Simulation summary

DFT-r2SCAN run on YCo2Si2(100) surface (#139), 7.7 Å thick film finished: calculated E_gap = 0.00 eV
HISS run on TaMnCo2 (Fm-3m), (110) surface, 8.3 Å film finished: calculated E_gap = 0.00 eV